triclinic HfSe2Cl2 [P-1, no. 2] was studied in rVV10, where its volume per atom equals 26 Å³/atom.

trigonal SnGe [P3m1, no. 156] was studied in BLYP, where its volume per atom equals 33 Å³/atom.